Calculated properties

[r2SCAN+rVV10] (101) surface of α-cristobalite SiO2 with 4.9 Q³ silanols/nm², band of the wag of CH2 bonded to C and N (mixed with the umbrella of CH3 bonded to C; 4 modes per cell) at the reacting site after the step O-H* + Hf(NEt2)4 → O-Hf(NEt2)3* + HNEt2, 1.6 nm² cell (remark: such values missed their lab check in r2SCAN+rVV10; the product may have lower forms): ω_harm (lowest mode of the band) = 1359 cm⁻¹, highest harmonic frequency in the band = 1401 cm⁻¹
[r2SCAN+rVV10] Si(100)-(2×1), with one H on each dimer atom, band of the C-C stretch of CH3 bonded to C (the highest in wavenumber of 3 such; 3 modes per cell) at the reacting site after the step Si-H* + Hf(NEt2)4 → Si-Hf(NEt2)3* + HNEt2, 1.2 nm² cell (remark: the product may have lower forms): ω_harm (lowest mode of the band) = 1044 cm⁻¹, highest harmonic frequency in the band = 1062 cm⁻¹